DFT results

Compound	Symmetry	System	Method	Remark	Result
BiCHf2	P63/mmc	(11-20) face, slab thickness = 5.1 Å	HSE06 hybrid DFT	doubtful: it includes the strain energy of another functional's geometry	surface energy 1.75 J/m^2
Cs2F6Hg	Fm-3m	-	SevenNet-0 (machine-learned potential)	without LO-TO splitting	maximum zone-center phonon frequency (no LO-TO splitting) 352 1/cm
ordered Sc0.125In0.875N	C2/m	C_N (site 1 of 4), substituted fraction x = 1/16	r2SCAN meta-GGA	doubtful	total spin magnetic moment of the cell 0.272 Bohr magnetons; maximum local spin moment 0.096 Bohr magnetons
K2NbO6Sn	Fm-3m	vanadium replacing niobium, substituted fraction x = 1/4	HSE06 hybrid DFT	doubtful: it includes the strain energy of another functional's geometry	substitution energy E_sub 1.78 eV
Cu4I3Cl	P-42m	S substituting for I (site 1 of 2), under -1% of biaxial strain in the (001) plane (on the ordered crystal's own axes), 16.7% S	DFT (PBEsol)	doubtful	cell parameter along the c axis 5.643 Å
ordered Ta1.5Nb0.5WRu	Pmm2	W_Ta× (site 1 of 3), 32-atom host supercell, chemical potentials taken from the elemental phases	DFT (PBEsol)	-	ΔE_f 0.84 eV
PbSn3Ti12	Imm2	-	DFT (PBEsol)	-	aggregate compressional wave velocity V_P 5.174 km/s; transverse acoustic velocity v_T in polycrystalline form 2.503 km/s; Debye temperature from elastic constants 322.8 K
C4NZr5	C2/m	-	DFT-LDA	-	N(E) within ~0.4 eV of E_F 0.182 states/eV per atom